DFT results

rev-vdW-DF2 gives the transition state for diffusion of O into the stepped Ru(10-15) surface (the most weakly bound atom of an adsorbed layer of 14.8 O atoms/nm² (15 per cell), with the others left on the surface, between its most stable site on the surface and that up to 2.15 Å deep) (remark: the highest saddle may be that of a move along the surface) a vertical position of O above the clean surface's outermost atoms of 0.70 Å, a nearest O–Ru separation of 1.84 Å, a shortest distance from the O atom to another O atom of 2.24 Å, a nearest-neighbor O–O distance between this atom and the rest of the layer of 2.24 Å and a net Bader charge of O of -0.71 e.